First-principles data

| crystal | symmetry | system | theory | remark | highest zone-center phonon frequency [cm-1] |
|---|---|---|---|---|---|
| Al2PSb | R3m, #160 | +2.25% axial strain in the [0001] direction | r2SCAN meta-GGA | without LO-TO splitting | 421 |